DFT results

According to GFN1-xTB (tight binding), SnSi7C8 (Pm) (+0.75% biaxial strain in the (001) plane) has a calculated band gap of 2.13 eV.
At the HSE06@PBE level, SnGeO4 (I4_1/a) shows a calculated smallest direct gap of 2.584 eV.
At the DFT (PBEsol) level, Sn2SiGeO8 (Imm2) shows a formation energy of -1.93 eV per atom.
At the MACE-MPA-0+D3(BJ) (machine-learned potential) level, α-magnesium dichloride (R-3m) (at 4 GPa) (remark: without LO-TO splitting) shows a highest zone-center phonon of 338 cm⁻¹.
According to PET-OMat-S (machine-learned potential), copper zinc oxide (CuZnO2) (P-4m2) has a volume of 12.0 Å³ per atom.
In experiments on Ir (Fm-3m), the C44 is 256 GPa (fcc, 298 K). At the DFT (PBE) level, fcc Ir (Fm-3m) shows an elastic constant C44 of 262.3 GPa.
At the DFT (PBEsol) level, zirconium hafnium selenide (ZrHfSe4) (P-4m2) (at 0.5 GPa) shows a volume of 23.0 Å³ per atom.
According to LAK, palladium tin antimonide (Pd3Sn2Sb2) (Cm) has a density of states within about 0.2 eV of the Fermi level of 0.328 states/eV per atom.